Computed values

Task: estimate the transition-state theory on HSE06-D3(BJ)//r²SCAN+rVV10 result for MoOF4 adsorbed on a full inhibitor layer of aniline (bound by aniline + OH* → C6H6N* + H2O; 4.5 per nm²), less one molecule per cell, on amorphous Al2O3 with 7.2 OH/nm² (A = 1.11 nm², P = 10 Pa) (remark: not checked against measurements; its electronic state is in doubt; one patch of a glass that a learned potential made; the adsorbed precursor has a lower state, perhaps behind a barrier; the slab has a lower form; with estimated vibrations).
Answer: log10 of the equilibrium fractional coverage by the intact molecule, ignoring reactions (400 °C) -6.6

Task: estimate the transition-state theory on optB88-vdW//r²SCAN+rVV10 result for MoO2Cl2 adsorbed on a full inhibitor layer of ethanol (bound by EtOH → C2H5O* + ½ H2; 5.7 per nm²), less one molecule per cell, on clean (0001) surface of ruthenium (A = 1.57 nm², P = 10 Pa) (remark: not checked against measurements; it binds more strongly between the inhibitors; the adsorbed precursor is ionized, so this holds only at about one per cell; with estimated vibrations).
Answer: log10 of the equilibrium fractional coverage by the intact molecule, ignoring reactions (400 °C) -7.7

Task: estimate the transition-state theory on optB88-vdW//r²SCAN+rVV10 result for tricarbonyl(cycloheptatriene)molybdenum adsorbed on a full inhibitor layer of acetylacetone (enol) (bound by Hacac → C5H7O2* + ½ H2; 2.7 per nm²) on clean (110) surface of tungsten (A = 1.48 nm², P = 10 Pa) (remark: not checked against measurements; with estimated vibrations).
Answer: log10 of the equilibrium fractional coverage by the intact molecule, ignoring reactions (250 °C) -7.6

Q: What does transition-state theory on r²SCAN+rVV10 give for 1,3-diisopropylimidazol-2-ylidene adsorbed on NH2/NH-terminated amorphous Si3N4 (4.3 NH2/nm², 4.3 NH/nm²) (A = 2.33 nm², P = 10 Pa) (remark: not checked against measurements; one patch of a glass that a learned potential made; the slab has a lower form)?
A: The log10 of the equilibrium fractional coverage by the intact molecule, ignoring reactions (250 °C) is -3.9.

Q: What does transition-state theory on optB88-vdW//r²SCAN+rVV10 give for tetrakis(dimethylamido)hafnium adsorbed on a full inhibitor layer of dichlorodimethylsilane (bound by SiMe2Cl2 + H* → SiC2H6Cl* + HCl; 2.8 per nm²) on amorphous SiO2 with 4.1 OH/nm² (A = 1.45 nm², P = 10 Pa) (remark: not checked against measurements; one patch of a glass that a learned potential made; the slab has a lower form; with estimated vibrations)?
A: The log10 of the equilibrium fractional coverage by the intact molecule, ignoring reactions (250 °C) is -7.2.

Task: estimate the transition-state theory on optB88-vdW//r²SCAN+rVV10 result for bis(ethylcyclopentadienyl)ruthenium adsorbed on a full inhibitor layer of CF3COOH (bound by CF3COOH → C2O2F3* + ½ H2; 5.6 per nm²) on clean TiN (100) facet (A = 1.78 nm², P = 10 Pa) (remark: not checked against measurements; with estimated vibrations).
Answer: log10 of the equilibrium fractional coverage by the intact molecule, ignoring reactions (250 °C) -5.3

Q: What does transition-state theory on optB88-vdW//r²SCAN+rVV10 give for MoCl5 adsorbed on a full inhibitor layer of butylamine (bound by BuNH2 → C4H10N* + ½ H2; 5.9 per nm²), less one molecule per cell, on clean (110) surface of molybdenum (A = 1.54 nm², P = 10 Pa) (remark: not checked against measurements; it binds more strongly between the inhibitors; the adsorbed precursor is ionized, so this holds only at about one per cell; with estimated vibrations)?
A: The log10 of the equilibrium fractional coverage by the intact molecule, ignoring reactions (400 °C) is -0.4.

Task: estimate the transition-state theory on optB88-vdW//r²SCAN+rVV10 result for Hf(NO3)4 adsorbed on bare Cu(111) (0.88 nm² cell, gas at 10 Pa) (remark: not checked against measurements; the adsorbed molecule has a nearly broken bond).
Answer: log10 of the equilibrium fractional coverage by the intact molecule, ignoring reactions (250 °C) -4.6

Q: What does transition-state theory on r²SCAN+rVV10 give for methoxo(methyl)bis(methylcyclopentadienyl)hafnium adsorbed on a full inhibitor layer of trimethoxy(propyl)silane (bound by Si(nPr)(OMe)3 + H* → SiC5H13O2* + CH4O; 2.5 per nm²) on amorphous HfO2 with 6.7 OH/nm² (A = 1.19 nm², P = 10 Pa) (remark: not checked against measurements; one patch of a glass that a learned potential made; with estimated vibrations)?
A: The log10 of the equilibrium fractional coverage by the intact molecule, ignoring reactions (250 °C) is -7.8.